Simulation summary

formula  space group  case  functional  remark  surface energy [J/m²]  lab value
WMoC  P21212  (001) surface, 18.1 Å film  r²SCAN  -  3.34  -
orthorhombic ordered W0.5Mo0.5  Imma  (001) surface plane, 4.4 Å film  PBEsol  -  3.19  -
tetragonal In  I4/mmm  (001) surface plane, 9.1 Å film  PET-OMat-S (machine-learned potential)  -  0.37  In (I4/mmm): mean surface energy 0.63 J/m² (generally measured just below melting point)
rhombohedral Ni2O3  R-3c  (0001) surface plane, 4.4 Å film  SevenNet-0 (machine-learned potential)  -  0.73  -
hexagonal Nb3Te4  P63/m  (0001) surface plane, 9.0 Å film  SevenNet-l3i5 (machine-learned potential)  -  0.58  -
trigonal ordered Ga0.5Al0.5As  P3m1  (11-20) surface plane, 10.0 Å film  PBE+D3  doubtful: it includes the strain energy of another functional's geometry  0.79  -
monoclinic ordered Hf0.5Zr0.5Si  P21/c  (001) surface plane, 12.2 Å film  PET-OMat-S (machine-learned potential)  -  2.00  -
tetragonal Li4RhH4  I4/m  (001) surface plane, 8.0 Å film  PBE  -  0.61  -
tetragonal Ga2AlP3  I-4m2  (100) surface plane, 7.7 Å film  PBE  doubtful: it includes the strain energy of another functional's geometry  0.78  -
rock-salt ScN  Fm-3m  (001) surface, 4.5 Å film  PBE+D2  doubtful: it includes the strain energy of another functional's geometry  1.55  -
trigonal TiSi3C4  P3m1  (11-20) surface plane, 7.8 Å film  PBE  doubtful: it includes the strain energy of another functional's geometry  2.25  -
tetragonal Ag2S  P43212  (100) surface plane, 8.9 Å film  r2SCAN+SOC  doubtful: it includes the strain energy of another functional's geometry  0.34  -
PtSeTe  P3m1  (11-20) surface, 7.8 Å film  rev-vdW-DF2  doubtful: it includes the strain energy of another functional's geometry  1.07  -
Pt2CuAl6  P-3m1  (10-10) surface, 10.8 Å film  PBE  -  1.51  -
orthorhombic Pt2Pd3  Immm  (010) surface plane, 7.9 Å film  EAM (force field)  -  1.90  -
CaMgSi  Pnma  (010) surface, 6.6 Å film  PBEsol  -  1.12  -